| Formula | Space group | Case | Method | Remark | Result |
|---|---|---|---|---|---|
| GeSiAs2 | P2/m | - | DFT (r2SCAN) | without LO-TO splitting | highest zone-center phonon 440 cm⁻¹ |
| HF | Cmc21 | - | hybrid DFT (HSE06) | - | calculated least direct gap 10.65 eV |
| Li4 Pd1 Pt1 | P6/mmm | - | DFT-PBEsol | - | magnetic moment 0.00 μB per atom |
| Mg1 O4 W1 | C2/m | - | r2SCANh | - | electronic permittivity 3.72; lowest optical vibration at Γ -87 cm⁻¹; highest vibration at Γ, with the longitudinal shift 1058 cm⁻¹ |
| Ga1 Li1 Pd1(10-14) surface | P-3m1 | - | DFT (r2SCAN) | - | surface energy 1.04 J/m² |
| Ag1 Na1 Sb2 | Pna21 | temperature: 900, carriers: electrons, doping: 19 | DFT (r2SCAN) | - | share of polar phonons in the pure crystal's scattering of electrons at 900 K 81 %; rate at which polar phonons scatter electrons in the pure crystal at 900 K 71.9 per ps; electrons' deformation potential 1.8 eV; electronic permittivity, as AMSET was given it 14.7; static permittivity, as AMSET was given it 17.1; polar phonon's effective energy 13 meV |
| Mg1 O2 V1 | P4mm | - | r2SCAN+U | - | largest atomic moment 2.19 μB; magnetisation 0.00 T; lead of parallel spins over the best other order -282 meV per magnetic atom |
| Bi3 Po2 Te2(0001) surface | R-3m | - | r2SCAN+rVV10 | - | surface energy 0.17 J/m² |
| Fe1 Mn2 V1(210) surface | Fm-3m | - | DFT (r2SCAN) | - | work function 3.99 eV |
| W2Ir2InGa | P-4m2 | - | DFT (r2SCAN) | - | shear modulus 78.7 GPa; Young's modulus 211 GPa |
| Fe1 Ru2 Si1 | Fm-3m | - | DFT (r2SCAN) | - | magnetic moment 1.02 μB per atom |
| As1 Ga1 In1 Li1 Te2 | Imm2 | - | r2SCAN+rVV10 | - | volume 28.8 Å³ per atom |